Calculated properties

- α-cristobalite SiO2(101) surface with 4.9 single silanol groups per nm², band of the bend of CH bonded to two C and Hf (mixed with the C-C stretch of CH bonded to two C and Hf; the highest in wavenumber of 6 such; 4 modes per cell) at the reacting site after the step O-H* + HfCp2Me2 → O-Hf(C5H5)2Me* + CH4, 1.6 nm² supercell: rev-vdW-DF2 (remark: not checked against measurements; the product may have lower forms) IR intensity per cell from the dynamic dipole normal to the surface 2.9 km/mol